First-principles data

| compound | space group | case | method | energy relative to the unstrained cell [meV/atom] | mean in-plane stress, positive in tension [GPa] |
|---|---|---|---|---|---|
| Pb2Cd2SnTe5 | R3m | -0.75% biaxial strain in the (0001) plane | r2SCAN | 0.874 | -0.541 |